1.15 µm Al2Ga2As3P film with a doping density of 1 × 10^15 cm^-3; VASP (PBE); V_BR 44.0 V; common logarithm of the tunnelling current at the onset of breakdown -15.4 A/cm²; E_th for electron-initiated impact ionization 2.55 eV
0.6 µm AlAs film with a doping density of 1 × 10^15 cm^-3; VASP (PBE); V_BR 27.1 V; E_th for electron-initiated impact ionization 2.98 eV
20 µm of 4H-BP, doped to 6.83e15 cm⁻³; VASP (mBJ); V_BR 628 V; critical electric field strength E_cr 1.26 MV/cm; field giving 10⁴ impact ionizations per electron per centimeter 1.34 MV/cm
InP layer with thickness d = 1.4 µm and doping N = 2·10¹⁶ cm⁻³; VASP (PBE); V_BR 40.6 V; common logarithm of the tunnelling current at the onset of breakdown 2.42 A/cm²; E_th for electron-initiated impact ionization 2.79 eV; electron drift speed at breakdown 0.607 10⁷ cm/s; field at which a hole creates 10⁴ electron–hole pairs per centimetre travelled 0.300 MV/cm
20 µm of 2H-AlGaN2, doped to 1.8e16 cm⁻³; VASP (PBE); V_BR 1530 V; critical electric field strength E_cr 3.38 MV/cm; common logarithm of the tunnelling current at the onset of breakdown -4.21 A/cm²; hole-initiated impact ionisation threshold (E_th,h) 4.01 eV
zb-AlGaN2 layer (thickness d = 20 µm, doping N = 4 × 10¹⁵ cm⁻³); VASP (mBJ); V_BR 5530 V; common logarithm of the tunnelling current at the onset of breakdown -12 A/cm²; field giving 10⁴ impact ionizations per electron per centimeter 4.12 MV/cm; electron drift speed at breakdown 0.834 10⁷ cm/s; hole-initiated impact ionisation threshold (E_th,h) 5.30 eV
10 um, 1E16/cm3 doped 3C-Al2GaInN4 drift region; PBE bands corrected to HSE06 with PBE electron-phonon scattering, in energy-diffusion and device equations; V_BR 1660 V
4H-GaN (thickness 10 µm, doping 2e15 cm⁻³); VASP (mBJ); V_BR 2370 V; critical electric field strength E_cr 2.56 MV/cm; electron drift speed at breakdown 0.859 10⁷ cm/s